Simulation summary

According to HSE06 with 10% exact exchange, OsO2F (space group C2) (share: 10) has a band gap by HSE06 with 10% exact exchange of 0.16 eV.

At the HSE06 with 10% exact exchange level, O4 V3 (space group #109) (share: 10) shows a band gap by HSE06 with 10% exact exchange of 0.71 eV.

At the HSE06 with 10% exact exchange level, Rh5 Sb5 Ta4 (space group #82) (share: 10) shows a band gap by HSE06 with 10% exact exchange of 1.20 eV.

According to HSE06 with 10% exact exchange, Cu3 Mn1 O9 Sr4 (space group #223) (share: 10) has a band gap by HSE06 with 10% exact exchange of 0.38 eV.